Computed values

Q: What does DFT-PBEsol give for TiHfSiGe(010) (space group No. 11) (film 3.7 angstroms in thickness)?
A: The density of states N(E) averaged over approximately EF ± 0.2 eV is 1.242 states/eV per atom.

Task: estimate the B3PW91 result for Br substituting for O (site 1 of 4) in TaVO5 (space group Pnma) (1 in 20).
Answer: calculated highest occupied to lowest unoccupied eigenvalue gap 1.748 eV, net spin magnetic moment per cell 1 μB and largest on-site spin moment 0.857 μB

Q: What does BEEF-vdW give for Sn4CdTe5(110) (space group No. 139) (film 9.4 angstroms in thickness)?
A: The density of states N(E) averaged over approximately EF ± 0.2 eV is 0.051 states/eV per atom.

Q: What does DFT (r2SCAN) give for Mg at the Ge position (Mg(Ge)) in CuAl2-type FeGe2 (1 of 16 replaced)?
A: The density of states N(E) averaged over approximately EF ± 0.4 eV is 0.415 states/eV per atom, the spin polarization P close to the Fermi level is -11.03 %, the net spin magnetic moment per cell is 14.15 μB and the largest on-site spin moment is 2.183 μB.